[r2SCAN+rVV10] monoclinic C4H3N3 (Pc, No. 7): hole mass (along b) = 6.3 m_e, hole mass (normal to the bc plane) = 14 m_e, hole mass (along c) = 37 m_e
[r²SCAN] triclinic NiNp3O10 (P-1, No. 2): hole mass (at 22° from [1−10]) = 49 m_e
[r2SCAN+rVV10] monoclinic ClCuP4Se3 (P21/c, No. 14): hole mass (along b) = 1.7 m_e, hole mass (at 2° from the normal to the bc plane) = 2.8 m_e, hole mass (at 2° from c) = 3.9 m_e
[r2SCAN+rVV10] BaZnSn2S6 (C2/c): hole mass (along b) = 0.63 m_e, hole mass (at 13° from the normal to the bc plane) = 0.87 m_e, hole mass (at 13° from c) = 3.5 m_e
[r2SCAN+rVV10] monoclinic C11H14O3S2 (P21, No. 4): hole mass (along a) = 2.0 m_e, hole mass (along b) = 4.7 m_e
[r²SCAN] SrAgSeF (P4/nmm): hole mass (in the ab plane) = 0.64 m_e
[r²SCAN] tetragonal FLa2NTe (I-4m2, No. 119): hole mass (in the ab plane) = 0.95 m_e, hole mass (along c) = 10 m_e
[r2SCAN+rVV10] orthorhombic AgCl2Rb (Cmcm, No. 63): hole mass (along c) = 0.77 m_e, hole mass (along b) = 3.4 m_e, hole mass (along a) = 5.7 m_e
[r2SCAN+rVV10] monoclinic NpRb2SbTe4 (P2/m, No. 10): hole mass (at 11° from the normal to the ab plane) = 5.6 m_e, hole mass (along b) = 9.2 m_e, hole mass (at 11° from a) = 17 m_e
[r2SCAN+rVV10] Rb3PtO2 (Pnnm): hole mass (along a) = 7.1 m_e, hole mass (along c) = 11 m_e, hole mass (along b) = 15 m_e
[r2SCAN+rVV10] trigonal Bi2S6SnTl2 (P-31m, No. 162): hole mass (in the ab plane) = 0.47 m_e, hole mass (along c) = 0.34 m_e
[r²SCAN] orthorhombic tin(II) chloride phosphate (Ama2, No. 40): hole mass (along b) = 0.48 m_e, hole mass (along c) = 0.84 m_e, hole mass (along a) = 1.2 m_e
[r2SCAN+U] monoclinic Cr2MnO8Pb (C2/m, No. 12): hole mass (along b) = 9.4 m_e, hole mass (at 7° from the normal to the ab plane) = 11 m_e, hole mass (at 7° from a) = 39 m_e
[r2SCAN+rVV10] C2H8N2S2Zn2 (Pbca): hole mass (along c) = 1.4 m_e, hole mass (along a) = 1.6 m_e, hole mass (along b) = 19 m_e
[r2SCAN+U] eldfellite-type NaO8S2V: hole mass (along a) = 4.2 m_e, hole mass (along b) = 9.5 m_e
[r2SCAN+rVV10] monoclinic C13H9Cu2IN4 (P21/m, No. 11): hole mass (along b) = 3.6 m_e, hole mass (at 3° from c) = 7.3 m_e, hole mass (at 3° from the normal to the bc plane) = 19 m_e
[r2SCAN+rVV10] monoclinic Cs2SSe2Sn (C2/m, No. 12): hole mass (along b) = 0.93 m_e, hole mass (at 8° from the normal to the ab plane) = 4.1 m_e, hole mass (at 8° from a) = 11 m_e
[r2SCAN+rVV10] rhombohedral AsMgSe3 (R-3, No. 148): hole mass (in the ab plane) = 0.98 m_e, hole mass (along c) = 2.1 m_e
[r²SCAN] trigonal O6Ra3Sn2Sr (P-3m1, No. 164): hole mass (in the ab plane) = 0.81 m_e, hole mass (along c) = 3.7 m_e
[r2SCAN+rVV10] rhombohedral thallium antimony telluride (R-3m, No. 166): hole mass (in the ab plane) = 0.11 m_e, hole mass (along c) = 0.15 m_e
[r²SCAN] orthorhombic O7Pu2Rb (Imma, No. 74): hole mass (along b) = 2.9 m_e, hole mass (along c) = 3.4 m_e, hole mass (along a) = 8.9 m_e
[r2SCAN+rVV10] C28H38Br2Cu2N2P2PtS2 (P-1): hole mass (at 14° from the normal to the bc plane) = 1.8 m_e, hole mass (at 23° from [01−1]) = 4.4 m_e
[r²SCAN] tetragonal copper(II) gallate (P4122, No. 91): hole mass (along c) = 23 m_e
[r2SCAN+rVV10] monoclinic PbRb2Te6Th2 (C2/m, No. 12): hole mass (along b) = 0.93 m_e, hole mass (along a) = 1.2 m_e, hole mass (normal to the ab plane) = 5.6 m_e